Computed values

## α-cristobalite SiO2(101) with 4.9 Si-H per nm² and adsorbed SiH4, 0.61 intact molecules per nm²
rev-vdW-DF2//r2SCAN+rVV10 results
remark: not checked against measurements
adsorption energy (negative if bound): -0.16 eV